Simulation summary

| Crystal | Space group | Case | Method | Remark | EA [eV] |
|---|---|---|---|---|---|
| MgTiN2 | R-3m | (11-20) surface, 7.5 Å film | r²SCAN+D3(BJ)-ATM | - | 3.5 |
| HgGeSb2 | I-42d | (110) surface, 11.2 Å film | DFT-LDA | - | 4.4 |
| rhombohedral ordered Cd0.6Zn0.4S0.4Se0.6 | R3m | (11-20) surface plane, 6.1 Å film | PBEsol+D3(BJ) | - | 3.9 |
| monoclinic Al3B5N5P3 | Cm | 2D slab, 1 layer | HSEsol | doubtful | 3.8 |
| Ac2SiBr2 | - | neutral Si_Br in a sheet, 35-atom cell | HSE06 hybrid DFT | doubtful | 3.7 |
| AgBSe2 | - | sheet | HSE12 | - | 3.8 |
| orthorhombic NiO2F | C2221 | (110) surface plane, 7.9 Å film | r2SCAN meta-GGA | - | 5.6 |
| Ge9C | - | (010) thin film, about 8 Å thick | DFT (PBEsol) | - | 4.5 |
| monoclinic CuBiO3 | P21/c | (001) surface plane, 16.7 Å film | r²SCAN+D3(BJ)-ATM | - | 4.9 |
| rhombohedral SnZrBr6 | R-3 | (11-20) surface plane, 10.2 Å film | r2SCAN meta-GGA | - | 4.6 |
| tetragonal Li2BaGeO4 | I-42m | (100) surface plane, 10.8 Å film | BEEF-vdW | - | 3.2 |
| TlGaSe2 | I4/mcm | (100) surface, 8.0 Å film | WC | - | 4.9 |